Simulation summary

Calculations on the (21-31) surface of DyCuIn [P-62m] with r²SCAN yield a surface energy of 1.33 J m⁻².